Computed values

rubidium chromium fluoride (Rb₂CrF₆) in Fm3̄m / r2SCAN / spin polarisation near the Fermi level 100 %